Simulation summary

formula  symmetry  case  functional  remark  result
PdTa4  I4/m, No. 87  under 5 GPa pressure  WC  -  calculated band gap 0.0 eV
Pt6GaSn  Fm-3m  at 9 GPa  MS2  -  density of states within about 0.2 eV of the Fermi level 0.464 states/eV per atom
GaBiTe3  R3m, No. 160  -  PET-OMAD-S (machine-learned potential)  -  volume 29 Å³ per atom
TiNi7  P-6m2  -  DFT-PBEsol  -  elastic constant C13 143.0 GPa; elastic constant C33 388.2 GPa; elastic constant C44 68.10 GPa; largest spin moment on one atom 0.329 μB; Poisson's ratio (Hill average) 0.334; longitudinal speed of sound in a polycrystal 6.139 km/s
Sr2SBr2  R-3m  -  r2SCAN+rVV10  -  bulk modulus 21 GPa
AgPd2IrO6  R3, No. 146  in the unit cell of IrNi2AgO6  PBEsol+DMFT  -  largest lasting moment of a d shell in the paramagnet 0.179 μB; largest instantaneous moment of a d shell 1.156 μB; mass enhancement of the quasiparticles 1.087
Ni2NpGe2  I4/mmm, No. 139  -  hybrid DFT (HSE06)  not the ground state  density of states within about 0.2 eV of the Fermi level 0.495 states/eV per atom; spin polarisation near the Fermi level -16.63 %; largest spin moment on one atom 3.269 μB
TaRhGa  Pnma  -  DFT-PBEsol  -  lowest optical phonon at the zone centre (negative if imaginary) 54.76 cm⁻¹